Simulation summary

Compound	Space group	Case	Theory	Remark	Result	experiment
hexagonal intermetallic ZrTi2 (11-20)	No. 187	7.0 Å film	DFT (PBEsol)	-	calculated band gap 0.00 eV	-
rhombohedral scandium gallium aluminum oxide (Sc2GaAlO6)	No. 146	neutral vacancy on the Al sublattice (V_Al), 40-atom cell	DFT (PBE)	-	net spin moment of the cell 3 μB; largest spin moment on one atom 0.424 μB	-
hexagonal scandium gold germanide (ScAuGe)	No. 186	Pt dopant on an Au site (Pt_Au), 1 in 12	DFT (PBE)	-	substitution energy -1.17 eV	-
orthorhombic magnesium hafnium zirconium oxide (MgHfZrO5)	No. 38	-	DFT (PBE)	doubtful: it includes the strain energy of another functional's geometry	energy of formation -3.26 eV per atom	-
wurtzite MgSe (11-20)	-	10.5 Å film	DFT (PBEsol)	-	calculated band gap 2.77 eV	bulk MgSe (zinc blende, F-43m): band gap = 4.05 eV (300 K)
rhombohedral vanadium cobalt nickel silicide (V2CoNiSi2)	No. 160	-	LAK	-	largest spin moment on one atom 0.878 μB	-
SiSn	F-43m	(110) surface, 10.7 Å film, hydrogen-capped	DFT (PBE)	-	ionization potential 4.56 eV	-
wurtzite AlP (10-10)	No. 186	13.4 Å film	MS2	-	electron affinity 3.79 eV	-
Pd2GeSi	Pmc21	(010) surface, 6.2 Å film	DFT (PBEsol)	-	work function 4.37 eV	-
zinc telluride (ZnTe)	-	neutral H interstitial defect (H_i), 32-atom cell, Te-rich	r2SCAN meta-GGA	doubtful: it includes the strain energy of another functional's geometry	defect formation energy 2.39 eV	-
hexagonal titanium molybdenum sulfide (TiMoS4)	No. 187	-	optB88-vdW	-	density of states within about 0.4 eV of the Fermi level 0.211 states/eV per atom	-
orthorhombic PdNiGeSi	No. 31	-	DFT (PBEsol)	-	volume 13.9 Å³ per atom	-